First-principles data

compound & symmetry & system & functional & result \\
\hline
ScAu2Zn & P4/mmm & - & r2SCAN meta-GGA & D(E) averaged from about 0.2 eV below to about 0.2 eV above E$_F$ 0.395 states/eV per atom; Fermi velocity averaged over the Fermi surface 7.538 10⁵ m/s; direction-averaged Drude plasma frequency 6.178 eV; in-plane Drude plasma frequency 6.280 eV; intraband plasma frequency ω$_p$ (E ∥ c) 5.968 eV; direction-averaged ρλ 10.65 10⁻¹⁶ Ω m² \\
α-YC$_2$ & - & +1% biaxial strain parallel to (001) & HSE06 hybrid DFT & D(E) averaged from about 0.2 eV below to about 0.2 eV above E$_F$ 0.226 states/eV per atom; Fermi velocity averaged over the Fermi surface 10.52 10⁵ m/s; ΔE vs. the undeformed cell 2.130 meV atom⁻¹; mean biaxial stress (tension positive) 2.488 GPa \\
Zr2SSeTe2 & P3m1, No. 156 & - & optB88-vdW & D(E) averaged from about 0.2 eV below to about 0.2 eV above E$_F$ 0.522 states/eV per atom \\
TaNb$_2$ & #65 & - & LDA (VWN) & D(E) averaged from about 0.2 eV below to about 0.2 eV above E$_F$ 1.490 states/eV per atom \\
Ti$_2$TaWN$_4$ & #139 & - & r2SCAN meta-GGA & D(E) averaged from about 0.2 eV below to about 0.2 eV above E$_F$ 0.461 states/eV per atom \\
Ta$_3$Cr & #123 & +2% biaxial strain parallel to (100) & r2SCAN+SOC & D(E) averaged from about 0.2 eV below to about 0.2 eV above E$_F$ 1.152 states/eV per atom; Fermi velocity averaged over the Fermi surface 4.146 10⁵ m/s; ΔE vs. the undeformed cell 9.254 meV atom⁻¹; mean biaxial stress (tension positive) 5.040 GPa \\
ZrVGe & #129 & - & HSE06 hybrid DFT & D(E) averaged from about 0.2 eV below to about 0.2 eV above E$_F$ 0.327 states/eV per atom; VRH shear modulus G 87.63 GPa; isotropic Young's modulus in the Voigt–Reuss–Hill (VRH) scheme 223.0 GPa; elastic tensor component C$_{11}$ 225.3 GPa; elastic tensor component C$_{12}$ 170.2 GPa; elastic tensor component C$_{13}$ 88.59 GPa \\
Zr$_2$Ti$_3$VO$_2$ & #44 & - & WC & D(E) averaged from about 0.2 eV below to about 0.2 eV above E$_F$ 0.673 states/eV per atom \\
Ti$_2$VSi$_2$ & #127 & +1% strain along the [110] axis, no transverse cell relaxation & BEEF-vdW & D(E) averaged from about 0.2 eV below to about 0.2 eV above E$_F$ 0.576 states/eV per atom; ΔE vs. the undeformed cell 1.387 meV atom⁻¹; stress along the uniaxial loading direction (positive for tension) 3.116 GPa \\
Ta$_2$CN & #156 & - & DFT (PBEsol) & D(E) averaged from about 0.2 eV below to about 0.2 eV above E$_F$ 0.587 states/eV per atom; Fermi velocity averaged over the Fermi surface 3.474 10⁵ m/s; direction-averaged Drude plasma frequency 4.457 eV; in-plane Drude plasma frequency 4.064 eV; intraband plasma frequency ω$_p$ (E ∥ c) 5.154 eV; direction-averaged ρλ 11.08 10⁻¹⁶ Ω m² \\
ordered Sn$_{0.5}$Ge$_{0.5}$ & #187 & [0001] axis strained uniaxially by -1.5% & optB86b-vdW & D(E) averaged from about 0.2 eV below to about 0.2 eV above E$_F$ 0.048 states/eV per atom \\
Hf4ON & Cmmm & - & DFT (PBEsol) & D(E) averaged from about 0.2 eV below to about 0.2 eV above E$_F$ 0.392 states/eV per atom; direction-averaged Drude plasma frequency 3.823 eV; direction-averaged ρλ 16.40 10⁻¹⁶ Ω m² \\
Ta$_5$Si & #166 & - & AM05 & D(E) averaged from about 0.2 eV below to about 0.2 eV above E$_F$ 0.798 states/eV per atom \\
LiCo2Si & Fm-3m & - & PBEsol+SOC & D(E) averaged from about 0.2 eV below to about 0.2 eV above E$_F$ 0.599 states/eV per atom \\
CaAlIn & #139 & - & DFT-LDA & D(E) averaged from about 0.2 eV below to about 0.2 eV above E$_F$ 0.486 states/eV per atom \\
Z-phase TaCrN & P4/nmm & -0.5% biaxial strain in the (100) plane & r2SCAN-L & D(E) averaged from about 0.2 eV below to about 0.2 eV above E$_F$ 0.364 states/eV per atom; ΔE vs. the undeformed cell 1.071 meV atom⁻¹; mean biaxial stress (tension positive) -2.782 GPa \\